{"compound": "(11-20) 2H-AlP surface", "system": "7.7 Å slab", "method": "GGA-PBEsol", "calculated energy band gap [eV]": 1.80, "measured": "bulk AlP (zincblende, F-43m): band gap 2.42 eV (300 K, indirect)"}
{"compound": "hexagonal-diamond Ge", "space_group": "P63/mmc", "system": "(10-10) surface, 6.9 Å film, hydrogen-capped", "method": "HSE", "calculated energy band gap [eV]": 1.63}
{"compound": "HfTiZr2O8", "space_group": "P1", "method": "r²SCAN", "calculated energy band gap [eV]": 3.55}
{"compound": "(001) Ir2SbAsS2 surface", "space_group": "P21", "system": "11.8 Å slab", "method": "GGA-PBE", "calculated energy band gap [eV]": 0.42}